Computed values

crystal & space group & system & measured & theory & remark & electron affinity [eV] \\
\hline
In$_{2}$AlAs$_{3}$(010) slab & Cc & 6.4 Å film & - & DFT-PBE & - & 4.59 \\
PbSnS2 & Amm2 & (010) surface, 8.1 Å film & - & rVV10 & - & 4.26 \\
rock-salt SrO(110) slab & - & 9.0 Å film & SrO (Fm-3m): electron affinity = 1 eV & DFT-PBE & - & 1.40 \\
1T-HfS$_{2}$ & P$\bar{3}$m1 & nanosheet, 3 layers & - & r²SCAN+rVV10 & - & 5.22 \\
GaSb & - & slab cut parallel to the (11$\bar{2}$0) plane, about 8 Å thick, with P for the outermost Sb & - & DFT-HSE06 & - & 3.68 \\
alpha-AgGaO2 & R-3m & (11-20) surface, 4.5 Å film & - & DFT-r2SCAN & - & 4.21 \\
Zr$_{4}$S$_{4}$TeSe$_{3}$ & - & nanosheet & - & DFT-PBEsol & - & 5.34 \\
α-PbO & P4/nmm & sheet, 3 layers & - & rev-vdW-DF2 & - & 2.71 \\
AlN & - & slab cut parallel to the (110) plane, about 9 Å thick, with Ga for the outermost Al & - & PBE0@PBE & - & 3.58 \\
6H-PbI2 & P3m1 & sheet, 2 layers & - & DFT (LDA) & - & 4.20 \\
RbO$_{3}$Br(11$\bar{2}$0) slab & R3m & 9.2 Å film & - & r²SCAN+D3(BJ)-ATM & - & 2.28 \\
Bi$_{2}$Te$_{3}$ & R$\bar{3}$m & nanosheet, 2 layers & Bi2Te3 (R-3m): electron affinity = 5.2 eV & PBEsol+D3(BJ) & - & 4.50 \\
InAlSb2 & R3m & (11-20) surface, 9.1 Å film & - & HSE06@PBE & - & 3.65 \\
chalcopyrite MgSiN$_{2}$(110) slab & - & 6.5 Å film & - & DFT-r2SCAN & - & 2.66 \\
GaAl2As3 & I-4m2 & (100) surface, 6.0 Å film & - & DFT-PBEsol & - & 5.06 \\
BeZnO$_{2}$(11$\bar{2}$0) slab & P3m1 & 8.9 Å film & - & rSCAN & - & 3.39 \\
ScLuO$_{3}$ & - & slab cut parallel to the (001) plane, about 12 Å thick (on the ordered crystal's own axes), with Se for the outermost O & - & rVV10 & - & 4.55 \\
Ga$_{5}$AlN$_{6}$(10$\bar{1}$0) slab & P31m & 9.6 Å film & - & DFT-PBE & - & 3.99 \\
ZrPtSe2Te2 & - & sheet & - & DFT-PBEsol & doubtful & 4.52 \\
bronze-phase TiO$_{2}$(100) slab & - & 17.5 Å film & TiO2 (phase not stated): electron affinity = 4.1 eV (from conduction band minimum versus vacuum) & DFT-PBEsol & doubtful: a label or description may not fit the structure that was computed & 4.39 \\
HfTiO$_{4}$(100) slab & C2/m & 15.0 Å film & - & DFT-PBEsol & - & 4.11 \\
Na2LiN3O6 & Imm2 & (010) surface, 10.3 Å film & - & revPBE & - & 2.55 \\
Cu$_{2}$S & - & slab cut parallel to the (001) plane, about 8 Å thick, with Au for the outermost Cu & - & DFT-HSE06 & - & 3.20 \\
Nb$_{2}$O$_{5}$(010) slab & Pmmn & 19.3 Å film & Nb2O5 (phase not stated): electron affinity = 4.33 eV & DFT-PBEsol & - & 4.68 \\
rhombohedral MoS$_{2}$ & - & nanosheet, 3 layers & MoS2 (P63/mmc): electron affinity = 4 eV & DFT (LDA) & doubtful & 4.46 \\
TlI & Fm-3m & (110) surface, 12.6 Å film & TlI (Cmcm): electron affinity = 3 eV (p-type) & DFT-PBE & - & 3.22 \\
BiSbTe3 & R3m & sheet, 1 layer & - & DFT-r2SCAN & doubtful & 4.12 \\
LiAlH4 & P-43m & (110) surface, 11.3 Å film & - & DFT-PBEsol & - & 3.43 \\
SrH$_{2}$(110) slab & Fm$\bar{3}$m & 10.4 Å film & - & DFT (LDA) & - & 2.31 \\
Mg$_{2}$SnBr$_{6}$ & - & $\mathrm{Sn_{Mg}}^{0}$ defect in a sheet, 27-atom cell & - & PBE0@PBE & - & 2.93 \\
InGaS$_{2}$ & R3m & nanosheet, 1 layer & - & PBEsol+D3 & doubtful & 4.65 \\
antifluorite Na2S & Fm-3m & (111) surface, 15.1 Å film & - & HSE03 & - & 1.42 \\